SrPbSn2O6 in I-42m | PBEsol | average electron effective mass 0.43 mₑ
RbK₂SbBr₆ in R3, sulfur dopant on a bromine site (site 2 of 2), 1 in 18 | HISS | calculated maximum gap around the Fermi energy 2.754 eV | calculated energy of the lowest unoccupied state relative to the highest occupied state 1.128 eV | total spin moment ms of the cell 1 μB | max. atomic spin moment ms 0.175 μB
MgZr₄Se₈ in C2/m, sulfur dopant on a selenium site (site 1 of 3), 1 in 16 | r²SCAN | DOS near EF (about ±0.4 eV) 0.398 states/eV per atom
Ti₄AlN₃ MAX phase, tungsten dopant on an aluminum site, 12.5% W | r²SCAN | a-axis length 2.978 Å | c-axis length 23.45 Å | average distance from the impurity site to the 12 nearest atoms 2.903 Å | relative variation of the volume per atom 0.022 %
permingeatite (Cu₃SbSe₄), platinum dopant on an antimony site, 1 in 4 | PBEsol | DOS near EF (about ±0.4 eV) 0.426 states/eV per atom
ordered InP₀.₄Sb₀.₆ in Cm, tin dopant on an indium site (site 3 of 5), 1 in 15 | PET-OMat-S (machine-learned potential) | ΔE_sub 0.5 eV
Mo₃S₃I in R3̄, neutral iodine-site vacancy, 28-atom cell, from the pure elements | HSE06 (remark: doubtful: it includes the strain energy of another functional's geometry) | formation enthalpy 2.4 eV
chalcopyrite MgGeP₂, palladium dopant on a germanium site, 1 in 10 | HSE06 (remark: doubtful: it includes the strain energy of another functional's geometry) | ΔE_sub 2.3 eV
Pb₄SnTe₅(100) surface in Immm, 4.5 Å film | PBEsol | E_vac − E_CBM 3.6 eV
ScAuAg, (110)-oriented slab, about 7 Å thick, with Cu for the outermost Ag | HSE06 | calculated Eg 0.0 eV
GdPd₄In in F4̄3m | AM05+U | DOS near EF (about ±0.4 eV) 0.496 states/eV per atom | degree of spin polarisation around EF 5.44 % | max. atomic spin moment ms 6.918 μB
NaAuPbTe₂ in P1̄, strontium dopant on a lead site, 1 in 6 | DD-PBE0 | calculated maximum gap around the Fermi energy 1.671 eV | calculated energy of the lowest unoccupied state relative to the highest occupied state 1.671 eV
Ag₂GaAl₄(112̄0) surface in R3̄m, 6.0 Å film | PBEsol | WF 4.4 eV
NaLiSeO4 in I-4, (100) surface, 7.9 Å film | TASK | calculated Eg 6.1 eV
rock-salt PbTe in Fm-3m, (110) surface, 9.1 Å film | r2SCAN+rVV10 | E_vac − E_CBM 3.8 eV; vs observed: PbTe (cubic, Fm-3m): electron affinity 4.6 eV (298 K)
PbSe₂(100) surface in I4/mcm, 12.8 Å film | PBEsol | E_vac − E_CBM 4.6 eV
KScIn₂Br₆ in R3, neutral bromine-site vacancy (site 1 of 2), 30-atom cell | PBEsol | max. atomic spin moment ms 0.183 μB
Pd₈SbTe₂, (100)-oriented slab, about 7 Å thick (on the ordered crystal's own axes), with S for the outermost Te | optB86b-vdW | calculated Eg 0.0 eV
Sc₆GeTe₅(010) surface in C2/m, 6.1 Å film | HSE06 | DOS near EF (about ±0.2 eV) 0.402 states/eV per atom
CaMgP₂TeSe₅ in P1 | r2SCAN+D3(BJ) (remark: doubtful) | average electron effective mass 0.67 mₑ
InGaAlSb₃ in Pm, cadmium dopant on an aluminum site (site 2 of 2), 1 in 4 | PET-MAD-S 1.6 (machine-learned potential) | ΔE_sub 0.4 eV
Y₃Ag₂In(101) surface in P4/mmm, 13.7 Å film | PBEsol | WF 3.5 eV
HfZr₂TiN₄ in P3m1, neutral antisite hafnium on the titanium sublattice, 32-atom cell | PBEsol | DOS near EF (about ±0.4 eV) 0.278 states/eV per atom
FeC₆Sn₂N₆ in P3̄, free-standing 2D crystal, 2 layers | revTPSS | average electron effective mass 2.50 mₑ